Computed values

| Compound | Case | Theory | Remark | Effective electron–electron correlation energy U [eV] |
|---|---|---|---|---|
| N on O's site in amorphous InGaZnO4 of low density (5.53 g/cm³) | at an O site originally bonded to Zn at 1.98 Å, In at 2.15 Å, In at 2.40 Å, In at 2.40 Å | DD-PBE0 | a learned potential made the glass; not checked against measurements, and a related check on crystals missed; a single hole may be bound too weakly; one site in one model | -0.59 |